Computed values

## (100)-oriented cubic Au2S surface [Pn-3m]
r²SCAN results
surface energy: 0.60 J/m2

## (100)-oriented orthorhombic Y5Si2Sb2 surface [Cmce]
r²SCAN results
surface energy: 0.71 J/m2

## Zr3SiO8 [I-42m], (100) surface
r²SCAN results
surface energy: 1.50 J/m2

## (201)-oriented orthorhombic CsBaBi surface [Pnma]
r²SCAN results
surface energy: 0.31 J/m2

## (01-15)-oriented rhombohedral Na4CaBi2 surface [R-3m]
r²SCAN+rVV10 results
surface energy: 0.47 J/m2

## (401)-oriented monoclinic Ba9La2Ti12O36 surface [Cm]
r²SCAN results
surface energy: 1.10 J/m2

## Sc4TiTaMo4C10 [R-3m], (10-17) surface
r²SCAN results
surface energy: 2.36 J/m2

## (11-20)-oriented rhombohedral CdZnTeSe surface [R3m]
r²SCAN+rVV10 results
surface energy: 0.45 J/m2